Computed values

According to harmonic transition-state theory on r²SCAN+rVV10//rev-vdW-DF2, *CH3CHNCH3 → *CH3CNCH3 + *H over Ru(10-11) (remark: the same calculation in rev-vdW-DF2 missed its lab check on barriers) has a log10 of the forward rate constant in s⁻¹ at 200 °C of 12.6, a log10 of the forward rate constant in s⁻¹ at 300 °C of 12.8, a log10 of the forward rate constant in s⁻¹ at 400 °C of 12.9, a log10 of the site-normalized backward rate constant in s⁻¹ at unit coverages, 300 °C of 6.1 and a log10 of the reaction probability per gas-surface collision at 300 °C of 0.0.